At the rev-vdW-DF2 level, hydrogen transfer from adsorbed hfac to the Rh(100) surface to form CF3C(O)CC(CF3)O* + H* (hfac: hexafluoroacetylacetonate) shows a length of the breaking C-H bond in the transition state of 1.44 Å, a TS imaginary mode frequency with a frozen slab (absolute value) of 822 cm⁻¹, a net atomic Bader charges summed over the adsorbate in the transition state of -1.12 e and a ZPE correction to the forward barrier of -0.16 eV.